Computed values

Crystal & Symmetry & Case & Theory & Remark & Result \\
\hline
Nb$_2$Ru$_2$Au & #127 & Pt$_\text{Au}$ center, 1 in 6 & r²SCAN+rVV10 & - & near-Fermi-level density of states (DOS, window half-width ≈ 0.4 eV) 0.581 states/eV per atom \\
In$_4$GaAl$_2$N$_7$ & #8 & Sn$_\text{In}$ center (site 1 of 4), 1 in 8 & DFT-PBEsol & - & substitution energy E$_{sub}$ 0.56 eV \\
Ni$_2$InGa$_2$ & - & slab cut parallel to the (10-10) plane, about 11 Å thick (on the ordered crystal's own axes), with Zn for the outermost Ga & DFT-PBEsol & - & workfunction 4.62 eV \\
InBN$_2$(110) slab & #122 & 9.5 Å film & DFT (LDA) & doubtful: it includes the strain energy of another functional's geometry & surface energy 1.55 J/m² \\